DFT results

Calculations on B20 NiSi in P2₁3, no. 198 with optB86b-vdW yield a density of states within about 0.4 eV of the Fermi level of 0.356 states/eV per atom.
With r2SCAN, we obtain for the cubic Co-Cu-Al compound CoCuAl (110) surface in F4̄3m, no. 216 (5.8 Å thick film) a theoretical band gap of 0.00 eV.
Calculations on tetragonal iron selenide FeSe in P4/nmm, no. 129 with SevenNet-0 (machine-learned potential) (remark: doubtful: it includes the strain energy of another functional's geometry) yield an energy of formation of -0.31 eV per atom. In experiments on FeSe (P4/nmm), the formation enthalpy is -75.3 kJ/mol (298 K).
Calculations on rhombohedral GeO₂ in R32, no. 155 with MACE-MPA-0 (machine-learned potential) yield an energy of formation of -1.76 eV per atom. In experiments on GeO2 (phase not stated), the formation enthalpy is -580 kJ/mol, or -2.004 eV/atom (298 K).
Calculations on A15 V₃Si with PBEsol yield a lattice constant a of 4.663 Å. In experiments on it, a = 4.712 Å.
With LDA, we obtain for the (100) surface of In3PAsSb in Imm2 (8.7 Å film) a theoretical band gap of 0.53 eV.
With r2SCAN, we obtain for Au in Fm-3m a density of states within about 0.2 eV of the Fermi level of 0.271 states/eV per atom and a mean Fermi velocity of 14.23 10⁵ m/s.
With PBE, we obtain for TaMoSe3Te in P3m1 (remark: doubtful) a density of states within about 0.4 eV of the Fermi level of 0.428 states/eV per atom.
Calculations on TiNiSi2 in P4/mmm with PBE yield a density of states within about 0.4 eV of the Fermi level of 0.505 states/eV per atom.
With PBEsol, we obtain for AlRhCo2 in Pmmm a volume of 11.8 Å³ per atom.
Calculations on a neutral F interstitial in NaLi3S2 in Fd-3m (24-atom cell, from the pure elements) with LDA yield a defect formation energy of -2.21 eV.
Calculations on the B11 ZrAg (100) surface in P4/nmm, no. 129 (5.2 Å thick film) with PBEsol yield a density of states within about 0.2 eV of the Fermi level of 0.938 states/eV per atom.